Computed values

- YbMn2Si2 (I4/mmm): r²SCAN shear modulus 62.4 GPa, Young's modulus 148 GPa, Poisson ratio 0.19, density 6.74 g/cm³, hydrostatic bulk modulus 78.4 GPa, universal anisotropy index 0.07
- Ba7SrCu7CoO24 (R3m): r²SCAN magnetisation 0.13 T, spin polarisation at Fermi level -55 %
- Mg5Ga intermetallic (P-6m2): r²SCAN states at the Fermi level 0.37 per eV per atom
- TiMnRhAl (I-4m2): r²SCAN nearest neighbours (Mn–Al) 2.65 Å, nearest neighbours (Ti–Mn) 2.65 Å, nearest neighbours (Ti–Rh) 2.65 Å
- Nb3W3Mo2 intermetallic (Immm): r²SCAN field gradient Vzz (Mo) -1.06 ×10²¹ V/m², field gradient's asymmetry (Mo) 0.36, quadrupole coupling size (Mo) 0.566 MHz, highest NQR line (Mo) 0.166 MHz
- CaY3Mg4 (P4/mmm): r²SCAN magnetic moment 0.05 μB/atom
- ScGa intermetallic (Cmmm): r²SCAN (remark: metallic, and in good metals electrons carry most of the heat) bulk over shear modulus 1.81, longitudinal sound speed 5.36 km/s, transverse sound speed 3.02 km/s, mean sound speed 3.36 km/s, Debye temperature 377 K, minimum lattice thermal conductivity 0.90 W/(m K)
- GeSb2Se4 (R-3m): r²SCAN+rVV10 bulk modulus 40 GPa
- ScHf2Zr3N6 (C2/m): r²SCAN quadrupole coupling size (Hf) 184 MHz, highest NQR line (Hf) 38.9 MHz
- lutetium telluride Lu2Te3 (Fddd): r²SCAN+rVV10 formation energy -1.55 eV/atom
- Ca5Sb2Te2 (Cmce): r²SCAN+rVV10 shifted to the HSE06 gap refractive index at 589 nm (along a) 3.20, refractive index at 589 nm (along b) 3.68, refractive index at 589 nm (along c) 3.60
- Sc5ZrRu6 intermetallic (Immm): r²SCAN unscreened plasma energy of free electrons 6.09 eV, least unscreened plasma energy over polarisations 5.69 eV, lowest plasmon 11.32 eV, sunlight absorbed by an opaque piece 41 %, daylight through a 10 nm film 30 %, width of hyperbolic range 0.00 eV